Crystal, Symmetry, Functional, Density of states within about 0.4 eV of the Fermi energy [states/eV per atom]
Zr4O, "Pm-3m, cubic", SCAN+rVV10, 0.774